Na3LiU3S8 (R-3m) by HSE06 → computed lowest direct bandgap 2.36 eV
RaAcCuTe$_3$ (radium actinium copper telluride) (Cmcm, no. 63) by r2SCAN+rVV10 → computed lowest direct bandgap 1.50 eV, bandgap calculated with spin–orbit coupling (SOC) 1.04 eV
ordered In$_{0.75}$Al$_{0.25}$Sb (P$\bar{4}$3m, no. 215) by GW (G0W0@r2SCAN) → computed lowest direct bandgap 0.81 eV, VBM quasiparticle weight Z 0.76, quasiparticle renormalization factor Z at the CBM 0.78, bandgap calculated with spin–orbit coupling (SOC) 0.59 eV, computed min. direct gap (incl. SOC) 0.59 eV
CsLiZnTe$_2$ (cesium lithium zinc telluride) (I$\bar{4}$m2, no. 119) by HSE06 → computed lowest direct bandgap 2.49 eV, bandgap calculated with spin–orbit coupling (SOC) 2.19 eV, computed min. direct gap (incl. SOC) 2.19 eV
Cl7K3U (Cm, No. 8) by HSE06 → computed lowest direct bandgap 3.23 eV
ordered Cs$_{0.5}$Li$_{0.5}$FeCl$_4$ (C2/m, no. 12) by HSE06 → computed lowest direct bandgap 3.59 eV
CsTlPaCl$_6$ (cesium thallium protactinium chloride) (P$\bar{3}$1c, no. 163) by HSE06 → computed lowest direct bandgap 2.99 eV
RaMnF$_5$ (radium manganese fluoride) (P2$_1$2$_1$2$_1$, no. 19) by r2SCAN+U → computed lowest direct bandgap 1.95 eV, bandgap calculated with spin–orbit coupling (SOC) 1.95 eV
Cs$_2$CoPd$_2$Se$_4$ (cesium cobalt palladium selenide) (Fmmm, no. 69) by HSE06 → computed lowest direct bandgap 1.88 eV
K$_2$CaEuSb$_2$ (potassium calcium europium antimonide) (P$\bar{4}$m2, no. 115) by HSE06 → computed lowest direct bandgap 1.85 eV
Zr(O$_2$)(SO$_4$) (Pnma, no. 62) by r2SCAN → computed lowest direct bandgap 2.84 eV
C$_{10}$H$_{10}$N$_2$O$_4$ (P$\bar{1}$, no. 2) by HSE06 → computed lowest direct bandgap 4.02 eV, bandgap calculated with spin–orbit coupling (SOC) 3.94 eV